Calculated properties

formula  symmetry  system  theory  mean distance to the nearest neighbour [Å]  distance between the film's outermost nuclei [Å]  shortest distance between two atoms [Å]
TlSe  I4/mcm  (101) surface, 10.3 Å film  DFT (LDA)  2.706  8.860  2.550
monoclinic BaSeS₃  P2₁/m, monoclinic  (001)-oriented surface, t_film = 20.4 Å  DFT-PBEsol  2.405  18.67  2.178